Simulation summary

Calculations on SrHOBr (space group P6_3mc) with LDA yield a direction-averaged optical dielectric constant of 3.104, a n_avg (long-wavelength limit, mean over directions) of 1.762 and a signed birefringence (nε − nω) of -0.011. Calculations on InHOSe (space group P2_1/m) with PBEsol (remark: doubtful) yield a direction-averaged optical dielectric constant of 5.865 and a n_avg (long-wavelength limit, mean over directions) of 2.422. When AlAs (F-43m) is measured, the electronic permittivity is 8.16 (300 K) and the refractive index is 3 (zincblende, at 900 nm, approximate). With PBEsol, we obtain for zinc-blende AlAs a direction-averaged optical dielectric constant of 9.514, a n_avg (long-wavelength limit, mean over directions) of 3.084 and a signed birefringence (nε − nω) of 0.000. Calculations on SiGeN2O (space group P1) with PBEsol yield a direction-averaged optical dielectric constant of 3.932 and a n_avg (long-wavelength limit, mean over directions) of 1.983. Calculations on K2CdThS4 (space group P2/m) with r2SCAN yield a direction-averaged optical dielectric constant of 4.668 and a n_avg (long-wavelength limit, mean over directions) of 2.161. Calculations on La3O4Br (space group P4/mmm) (at the lattice parameters of Ac3O4Br) with r²SCAN+D4 yield a direction-averaged optical dielectric constant of 3.853, a n_avg (long-wavelength limit, mean over directions) of 1.963 and a signed birefringence (nε − nω) of -0.177. Calculations on CsTlAg2Br3Cl (space group P1) with PBEsol yield a direction-averaged optical dielectric constant of 4.039 and a n_avg (long-wavelength limit, mean over directions) of 2.010. With r2SCAN, we obtain for Cs4H3Br (space group Pmmm) a direction-averaged optical dielectric constant of 2.676 and a n_avg (long-wavelength limit, mean over directions) of 1.636. Calculations on AgCd2GaSe4 (space group I-42m) with r2SCAN (remark: doubtful) yield a direction-averaged optical dielectric constant of 7.083 and a n_avg (long-wavelength limit, mean over directions) of 2.661. Calculations on Ca2ZnPAs (space group Cmc2_1) with r2SCAN yield a direction-averaged optical dielectric constant of 8.797 and a n_avg (long-wavelength limit, mean over directions) of 2.966. With r2SCAN, we obtain for RaCaSeTe (space group R3m) a direction-averaged optical dielectric constant of 5.323, a n_avg (long-wavelength limit, mean over directions) of 2.307 and a signed birefringence (nε − nω) of 0.027. With PBEsol, we obtain for NaRbK2OI2 (space group I4mm) (remark: doubtful) a direction-averaged optical dielectric constant of 3.162 and a n_avg (long-wavelength limit, mean over directions) of 1.778. With r2SCAN, we obtain for Cs5AuS2Se (space group P4/mmm) a direction-averaged optical dielectric constant of 3.112 and a n_avg (long-wavelength limit, mean over directions) of 1.764. With r2SCAN, we obtain for CsKBr2 (space group R-3m) a direction-averaged optical dielectric constant of 2.468, a n_avg (long-wavelength limit, mean over directions) of 1.571 and a signed birefringence (nε − nω) of 0.008. Calculations on SrPb3S4 (space group R-3m) (+0.5% uniaxial strain along [1-100]) with r2SCAN (remark: doubtful) yield a direction-averaged optical dielectric constant of 9.125 and a n_avg (long-wavelength limit, mean over directions) of 3.021. Calculations on double perovskite Na2LiAlH6 with r²SCAN+D3(BJ)-ATM yield a direction-averaged optical dielectric constant of 3.332, a n_avg (long-wavelength limit, mean over directions) of 1.825 and a signed birefringence (nε − nω) of 0.000.